hafnon (HfSiO₄), complex of Al replacing Si and Ti replacing Hf, charge +2, spin 3/2, about C1 symmetry, nucleus: Ti with 7 O at 1.93 to 2.30 Å, part of the defect, 4.64 Å from the atom with the most spin by DD-PBE0 on HSE06 geometries (remark: transition-metal guests' couplings missed their lab check; the orbital term is left out, and may be large) → axial ⁴⁷Ti hyperfine coupling b (A∥ = a + 2b) 0.08 MHz
periclase (MgO), complex of Na replacing Mg and Ti replacing Mg, charge -1, spin 1, about C2v symmetry, nucleus: Ti with 6 O at 2.13 to 2.20 Å, part of the defect and with the most spin by r²SCAN on HSE06 geometries (remark: transition-metal guests' couplings missed their lab check; the orbital term is left out, and may be large; in a test radical the isotropic part was over 25% off the all-electron value) → axial ⁴⁷Ti hyperfine coupling b (A∥ = a + 2b) -7.24 MHz